{"formula": "fluorine-terminated rutile SnO2(110) at 9.3 F nm⁻²", "case": "ligand transfer F* + SiHCl(CH3)2 → Cl* + SiHF(CH3)2, which hands Cl to a top Sn atom (originally bonded to 5 O and 1 F), 1.29 nm² surface cell", "xc": "transition-state theory on rev-vdW-DF2//r2SCAN+rVV10", "remark": "r2SCAN+rVV10 missed its lab check on barriers; a lower path may exist; sensitive to the slab's thickness", "log10 of the rate of crossing the barrier in s⁻¹ (from the gas at 1 Torr, per free site, 150 °C)": -7.8, "log10 of the rate of crossing the barrier in s⁻¹ (from the gas at 1 Torr, per free site, 250 °C)": -6.2, "log10 of the rate of crossing the barrier in s⁻¹ (from the gas at 1 Torr, per free site, 350 °C)": -5.1, "log10 of the rate constant of crossing the barrier in s⁻¹ (from the adsorbed state, 150 °C)": -1.1, "log10 of the rate constant of crossing the barrier in s⁻¹ (from the adsorbed state, 250 °C)": 1.3, "log10 of the rate constant of crossing the barrier in s⁻¹ (from the adsorbed state, 350 °C)": 2.9}
{"formula": "H-covered AlN(0001)-(2×2) surface with N adatoms", "case": "reaction CH3(g) + H* → CH4(g) (abstraction by a radical) at a surface N adatom, 1.00 nm² surface cell", "xc": "transition-state theory on ωB97M-V//r2SCAN+rVV10", "remark": "r2SCAN+rVV10 missed its lab check on barriers; a higher saddle may lie on the way; the barrier may be largely the molecule's release from another site", "log10 of the rate of crossing the barrier in s⁻¹ (from the gas at 1 Torr, per free site, 1100 °C)": 1.6, "log10 of the rate of crossing the barrier in s⁻¹ (from the gas at 1 Torr, per free site, 1350 °C)": 2.1, "log10 of the rate of crossing the barrier in s⁻¹ (from the gas at 1 Torr, per free site, 1600 °C)": 2.4}
{"formula": "otherwise clean GaN(10-10), with one Si atom in the nearest like top site that isn't bonded to the site", "case": "reaction NH3(g) + CH3* → NH2* + CH4(g) (exchange with a surface group; the molecule's H atom bonds to the surface group's C atom, and the rest of the molecule stays on the surface) at a surface Ga atom, a neighbouring N bears H, 1.32 nm² cell", "xc": "transition-state theory on HSE06-D3(BJ)//r2SCAN+rVV10", "remark": "not checked against measurements; a barrierless path may exist; its electronic state is in doubt", "log10 of the rate of crossing the barrier in s⁻¹ (from the gas at 1 Torr, per free site, 1100 °C)": 4.6, "log10 of the rate constant of crossing the barrier in s⁻¹ (from the adsorbed state, 700 °C)": 7.9, "log10 of the rate constant of crossing the barrier in s⁻¹ (from the adsorbed state, 900 °C)": 8.8, "log10 of the rate constant of crossing the barrier in s⁻¹ (from the adsorbed state, 1100 °C)": 9.5}
{"formula": "α-cristobalite SiO2(101) surface with 4.9 single silanol groups/nm²", "case": "reaction Zr-O-H* + GaMe3 → Zr-O-GaMe2* + CH4 (next cycle's ligand exchange; following O-H* + ZrCl4 → O-ZrCl3* + HCl and then O-ZrCl3* + H2O → O-ZrCl2(OH)* + HCl and then O-ZrCl2(OH)* + H2O → O-ZrCl(OH)2* + HCl and then O-ZrCl(OH)2* + H2O → O-Zr(OH)3* + HCl; the grafted Zr is bonded to one O and one OH of the surface), 1.63 nm² supercell", "xc": "transition-state theory on HSE06-D3(BJ)//r2SCAN+rVV10", "remark": "r2SCAN+rVV10 missed its lab check on barriers", "log10 of the rate of crossing the barrier in s⁻¹ (from the gas at 1 Torr, per free site, 100 °C)": 1.0, "log10 of the rate of crossing the barrier in s⁻¹ (from the gas at 1 Torr, per free site, 200 °C)": 0.7, "log10 of the rate of crossing the barrier in s⁻¹ (from the gas at 1 Torr, per free site, 300 °C)": 0.5, "log10 of the rate of crossing the barrier in s⁻¹ (from the gas at 1 Torr, per free site, 400 °C)": 0.4, "log10 of the rate constant of crossing the barrier in s⁻¹ (from the adsorbed state, 100 °C)": 3.6, "log10 of the rate constant of crossing the barrier in s⁻¹ (from the adsorbed state, 200 °C)": 5.5}
{"formula": "bare InP(110)", "case": "etch step *PH + HCl(g) → Cl (on 1 In) + *PH-H (HCl splitting its H-Cl bond; once the site has reacted with 1 HCl), 1.47 nm² cell", "xc": "transition-state theory on r2SCAN+rVV10", "remark": "not checked against measurements; a barrierless path may exist", "log10 of the rate of crossing the barrier in s⁻¹ (from the gas at 1 Torr, per free site, 250 °C)": 3.8, "log10 of the rate of crossing the barrier in s⁻¹ (from the gas at 1 Torr, per free site, 600 °C)": 3.6, "log10 of the rate constant of crossing the barrier in s⁻¹ (from the adsorbed state, 25 °C)": -0.7, "log10 of the rate constant of crossing the barrier in s⁻¹ (from the adsorbed state, 250 °C)": 5.3, "log10 of the rate constant of crossing the barrier in s⁻¹ (from the adsorbed state, 600 °C)": 8.5}
{"formula": "β-Si3N4(0001) with 6.0 F and 6.0 NH per nm²", "case": "etch step (*N)SiF3 + HCl(g) → *NH + SiClF3(g) (HCl breaking the last Si-N back bond; once the site has reacted with 2 HF), 1.50 nm² cell", "xc": "transition-state theory on HSE06-D3(BJ)//r2SCAN+rVV10 with a ωB97M-V cluster correction", "remark": "r2SCAN+rVV10 missed its lab check on barriers", "log10 of the rate of crossing the barrier in s⁻¹ (from the gas at 1 Torr, per free site, 25 °C)": -18.9, "log10 of the rate of crossing the barrier in s⁻¹ (from the gas at 1 Torr, per free site, 250 °C)": -9.8, "log10 of the rate of crossing the barrier in s⁻¹ (from the gas at 1 Torr, per free site, 600 °C)": -4.9, "log10 of the rate constant of crossing the barrier in s⁻¹ (from the adsorbed state, 25 °C)": -14.3, "log10 of the rate constant of crossing the barrier in s⁻¹ (from the adsorbed state, 250 °C)": -3.5, "log10 of the rate constant of crossing the barrier in s⁻¹ (from the adsorbed state, 600 °C)": 2.2}
{"formula": "Ge(111) with every top Ge atom bearing a single Br", "case": "etch step (*Ge)3GeBr + HF(g) → (*Ge)3GeF + HBr(g) (HF replacing Br), 1.25 nm² surface cell", "xc": "transition-state theory on ωB97M-V//r2SCAN+rVV10 with a CCSD(T) cluster correction", "remark": "r2SCAN+rVV10 missed its lab check on barriers; a higher saddle may lie on the way", "log10 of the rate of crossing the barrier in s⁻¹ (from the gas at 1 Torr, per free site, 25 °C)": -23.4, "log10 of the rate of crossing the barrier in s⁻¹ (from the gas at 1 Torr, per free site, 250 °C)": -12.2, "log10 of the rate of crossing the barrier in s⁻¹ (from the gas at 1 Torr, per free site, 600 °C)": -6.1, "log10 of the rate constant of crossing the barrier in s⁻¹ (from the adsorbed state, 25 °C)": -17.3, "log10 of the rate constant of crossing the barrier in s⁻¹ (from the adsorbed state, 250 °C)": -5.2}
{"formula": "C(100)-(2×1) diamond surface bearing two H per surface dimer, one on each atom", "case": "etch step (*C)2(*CH)CH + HCl(g) → (*C)2(*CH)CCl + H2(g) (HCl replacing H), 1.01 nm² surface cell", "xc": "transition-state theory on HSE06-D3(BJ)//r2SCAN+rVV10 with a ωB97M-V cluster correction", "remark": "r2SCAN+rVV10 missed its lab check on barriers", "log10 of the rate of crossing the barrier in s⁻¹ (from the gas at 1 Torr, per free site, 25 °C)": -52.3, "log10 of the rate of crossing the barrier in s⁻¹ (from the gas at 1 Torr, per free site, 250 °C)": -27.9, "log10 of the rate of crossing the barrier in s⁻¹ (from the gas at 1 Torr, per free site, 600 °C)": -14.7, "log10 of the rate constant of crossing the barrier in s⁻¹ (from the adsorbed state, 25 °C)": -46.1}
{"formula": "TiN(111), with a full layer of NH in the places of the next N", "case": "reaction N-H* + WF6 → N-WF5* + HF (first ligand exchange), 0.93 nm² cell", "xc": "transition-state theory on rev-vdW-DF2//r2SCAN+rVV10", "remark": "r2SCAN+rVV10 missed its lab check on barriers; a higher saddle may lie on the way; a lower path may exist; the products lie above the transition state", "log10 of the rate of crossing the barrier in s⁻¹ (from the gas at 1 Torr, per free site, 200 °C)": -6.2, "log10 of the rate of crossing the barrier in s⁻¹ (from the gas at 1 Torr, per free site, 300 °C)": -4.9, "log10 of the rate of crossing the barrier in s⁻¹ (from the gas at 1 Torr, per free site, 400 °C)": -4.0, "log10 of the rate constant of crossing the barrier in s⁻¹ (from the adsorbed state, 100 °C)": -10.5, "log10 of the rate constant of crossing the barrier in s⁻¹ (from the adsorbed state, 200 °C)": -6.0, "log10 of the rate constant of crossing the barrier in s⁻¹ (from the adsorbed state, 300 °C)": -3.0}
{"formula": "clean GaAs(110) surface under −3.0% in-plane strain", "case": "reaction AsH3(g) → AsH2* + H* (dissociative adsorption; AsH2 goes to the Ga atom and H to the As atom) at two bonded surface atoms (bare Ga and bare As), 1.27 nm² surface cell", "xc": "transition-state theory on rev-vdW-DF2//r2SCAN+rVV10", "remark": "r2SCAN+rVV10 missed its lab check on barriers", "log10 of the rate of crossing the barrier in s⁻¹ (from the gas at 1 Torr, per free site, 400 °C)": -1.9, "log10 of the rate of crossing the barrier in s⁻¹ (from the gas at 1 Torr, per free site, 550 °C)": -1.0, "log10 of the rate of crossing the barrier in s⁻¹ (from the gas at 1 Torr, per free site, 700 °C)": -0.4, "log10 of the rate constant of crossing the barrier in s⁻¹ (from the adsorbed state, 400 °C)": 5.3, "log10 of the rate constant of crossing the barrier in s⁻¹ (from the adsorbed state, 550 °C)": 6.6, "log10 of the rate constant of crossing the barrier in s⁻¹ (from the adsorbed state, 700 °C)": 7.6}
{"formula": "otherwise H-covered Ge(001)-2×1", "case": "reaction SiHCl3(g) → SiHCl2* + Cl* (dissociative adsorption; SiHCl2 goes to the Ge atom and Cl to the B atom) at the two atoms of one dimer (bare Ge and bare B), 2.56 nm² cell", "xc": "transition-state theory on RPBE//r2SCAN+rVV10", "remark": "r2SCAN+rVV10 missed its lab check on barriers", "log10 of the rate of crossing the barrier in s⁻¹ (from the gas at 1 Torr, per free site, 300 °C)": -6.3, "log10 of the rate of crossing the barrier in s⁻¹ (from the gas at 1 Torr, per free site, 400 °C)": -5.2, "log10 of the rate of crossing the barrier in s⁻¹ (from the gas at 1 Torr, per free site, 500 °C)": -4.4}
{"formula": "clean Re(0001)", "case": "reaction H2O → OH* + H* (dissociative adsorption), 1.05 nm² surface cell", "xc": "transition-state theory on r2SCAN+rVV10", "remark": "this method missed its lab check on barriers", "log10 of the rate of crossing the barrier in s⁻¹ (from the gas at 1 Torr, per free site, 100 °C)": 3.2, "log10 of the rate of crossing the barrier in s⁻¹ (from the gas at 1 Torr, per free site, 200 °C)": 3.1, "log10 of the rate of crossing the barrier in s⁻¹ (from the gas at 1 Torr, per free site, 300 °C)": 3.0, "log10 of the rate of crossing the barrier in s⁻¹ (from the gas at 1 Torr, per free site, 400 °C)": 3.0, "log10 of the rate constant of crossing the barrier in s⁻¹ (from the adsorbed state, 100 °C)": 4.3, "log10 of the rate constant of crossing the barrier in s⁻¹ (from the adsorbed state, 200 °C)": 6.0}